{"compound": "Hf3Fe3Pb2Ge", "space_group": "#174", "method": "DFT (PBEsol)", "calculated density [g/cc]": 12.61, "mean nearest-neighbour distance [Å]": 2.572, "lattice constant a [Å]": 7.166, "lattice constant c [Å]": 3.525, "average distance between Ge and its 9 nearest neighbours [Å]": 2.582, "average distance between Pb and its 9 nearest neighbours [Å]": 2.826}
{"compound": "Cd3Se2Te (110)", "space_group": "#36", "system": "8.7-Å-thick slab", "method": "DFT (PBEsol)", "electron affinity (EA) [eV]": 4.14}
{"compound": "ordered Hf0.5Ti0.5Se2", "space_group": "#12", "system": "sheet, 1 ML", "method": "PBE+D3(BJ)", "remark": "doubtful", "density of states within about 0.2 eV of the Fermi energy [states/eV per atom]": 0.168}
{"compound": "ordered In0.5Al0.5P", "space_group": "#156", "method": "DFT (PBEsol)", "lattice constant a [Å]": 3.999, "lattice constant c [Å]": 6.585, "calculated density [g/cc]": 3.710, "mean nearest-neighbour distance [Å]": 2.412, "shortest interatomic distance d_min [Å]": 2.365}